tetragonal ScMgGe2 (P4/mmm) by HSE06 hybrid DFT → bulk modulus 75 GPa
cubic Pt3Ta (Pm-3m) by DFT (PBEsol) → bulk modulus 290 GPa
La2NiPdMn2Ge4 (C222) by r2SCAN meta-GGA → bulk modulus 100 GPa
hexagonal Zr3Zn (P-6m2) by PET-OMat-S (machine-learned potential) → bulk modulus 79 GPa
tetragonal InHg2AgTe4 (I-42m) by DFT (PBEsol) → bulk modulus 43 GPa
rhombohedral NbYMg2O6 (R3) by SevenNet-0 (machine-learned potential) → bulk modulus 137 GPa
Hf4RhAu (P4/mmm) by DFT (PBEsol) → bulk modulus 152 GPa
trigonal Pb6SSeTe4 (P3m1) by rVV10 → bulk modulus 44 GPa
orthorhombic ordered CsBr0.75I0.25 (Cmmm) by PET-MAD-S 1.6 (machine-learned potential) → bulk modulus 10 GPa
GaAu2Sb (R-3m) by PET-OMAD-S (machine-learned potential) (remark: doubtful: it relaxed to a cell whose proportions differ from the given one's by over 8%) → bulk modulus 102 GPa
CsLiHfF6 (P312) by DFT (PBEsol) → bulk modulus 24 GPa
BaSc2O2 (I4/mmm) by DFT (PBEsol) → bulk modulus 38 GPa
tetragonal ZrY2C3 (I4/mmm) by MACE-MPA-0 (machine-learned potential) → bulk modulus 135 GPa
Ca3SiO5 (P-43m) by MACE-MPA-0+D3(BJ) (machine-learned potential) → bulk modulus 110 GPa
hexagonal Al2GaLa2Ge (P-6m2) by rev-vdW-DF2 → bulk modulus 69 GPa
α-quartz SiO2 by DFT (PBEsol) → bulk modulus 30 GPa; vs experimental value: bulk modulus = 36.5 GPa (quartz, isotropic polycrystalline average)
BaCuIn3 (Pm-3m) by SevenNet-0 (machine-learned potential) → bulk modulus 39 GPa
tetragonal Zn6Au3CdRh2 (I4mm) by PET-OMat-S (machine-learned potential) → bulk modulus 107 GPa
monoclinic Ta2CaO6 (C2/m) by PET-MAD-S 1.6 (machine-learned potential) → bulk modulus 103 GPa
tetragonal In2Au4PBi (I4/mmm) by DFT (PBEsol) → bulk modulus 88 GPa
hexagonal Rh5Mo (P-62m) by DFT (PBEsol) → bulk modulus 302 GPa
orthorhombic InCuSTe (I2_12_12_1) by DFT (PBEsol) → bulk modulus 61 GPa
Ca8Cu3Ag (P422) by DFT (PBEsol) → bulk modulus 32 GPa
trigonal Sc2O2Se (P-3m1) by rVV10 → bulk modulus 128 GPa